Crystal	Symmetry	Method	Formation energy [eV/atom]
NbSiSe	P4/nmm, no. 129	r²SCAN+rVV10	-0.77
K₂Pd(CN)₄	P2₁/c, no. 14	r2SCAN	-0.18
Y3Mg3CuSi2	P-62m	r2SCAN	-0.56
Fr₂Pb₂S₃	I2₁3, no. 199	r²SCAN+rVV10	-0.88
Ba8Ru3N8	C2/m	r2SCAN	-0.64
Sc₃Ag₂Zn₉	Immm, no. 71	r2SCAN	-0.27
CsTlPdCl₄	Pmmm, no. 47	r²SCAN+rVV10	-1.35
CoAg₃Zn₄	P4/mmm, no. 123	r2SCAN	-0.01
LaRhIn	C2/m, no. 12	r2SCAN	-0.84
Hf₄GaSnC₂	P6̄m2, no. 187	r2SCAN	-0.84
C₁₆H₂₈Cl₆MnN₄	P1̄, no. 2	r²SCAN+rVV10	-0.36
GdHBrCl	P6̄m2, no. 187	r²SCAN+rVV10	-1.91
K2Pu2VS6	C2/m	r²SCAN+rVV10	-1.69
RbFe₃(CO₃)₄	C2, no. 5	r²SCAN+U	-1.62
Ba₂InSn₇	P4̄m2, no. 115	r2SCAN	-0.35
Ni₂GeSe₃	Imm2, no. 44	r2SCAN	-0.21